- InAgO [Cmme]: DFT (PBEsol) (remark: doubtful) length of lattice vector a 6.670 angstrom, length of lattice vector c 3.732 angstrom, average of the 2 shortest interatomic distances from the Ag site 2.098 angstrom